Crystal	Case	Functional	Energy of formation [eV]
Zr3S2Se3Te	neutral Se-on-Zr antisite (next to 1 S, 4 Se and 1 Te) in a sheet, 27-atom cell, from the pure elements	HSE	5.6